Simulation summary

Crystal; System; Functional; Remark; Perpendicular height above the outermost heavy atom of the adsorbate-free substrate [angstrom]
amorphous InGaZnO4 bearing 6.9 OH groups per square nanometer; "F atom (bonded to In of the surface; F-surface In 2.15 Å) of reacted ClF3 (split into ClF2O (with O from the slab, on In) and F (on In)), surface concentration Γ = 0.86 nm⁻²"; r2SCAN+rVV10; "one small patch, and a learned potential made the glass; the surface is metastable, as it has a lower form; other products may be lower"; 0.1